Simulation summary

intermetallic Ba2PtZn (space group Amm2, orthorhombic) / PET-OMAD-S (machine-learned potential) (remark: without LO-TO splitting) / highest zone-center phonon frequency 167 cm⁻¹
Cd3ZnSe4 (space group P-43m), at 10 GPa / GLLB-SC / theoretical band gap 2.0 eV
intermetallic Ta3NbMo3Pt (space group Pmmm, orthorhombic) / DFT (LDA) (remark: doubtful: it includes the strain energy of another functional's geometry) / energy of mixing from Nb4Mo3Pt and Ta4Mo3Pt in the Pmmm structure 2.493 meV/atom
Ba3O2Te (space group P-3m1, trigonal) / MACE-MPA-0 (machine-learned potential) / shear modulus (Hill average) 18.40 GPa / Young's modulus (Hill average) 48.54 GPa / elastic constant C11 62.33 GPa / elastic constant C12 37.10 GPa / elastic constant C13 31.83 GPa / elastic constant C33 75.64 GPa
W2TiMoTe8 (space group P-6m2), +0.75% uniaxial strain along [11-20] / r2SCAN+SOC / density of states within about 0.4 eV of the Fermi level 0.219 states/eV per atom
LaTeF (space group P4/nmm, tetragonal) / DFT (LDA) (remark: doubtful: it includes the strain energy of another functional's geometry) / energy relative to the P63/mmc structure 27.25 meV/atom
ZnIn2HfO6 (zinc indium hafnium oxide) (space group R3, rhombohedral) / rMS-RPBEl / volume 13 Å³ per atom
Ta4BN (space group I-4m2, tetragonal) / DFT-PBEsol / resistivity at 300 K 99 μΩ cm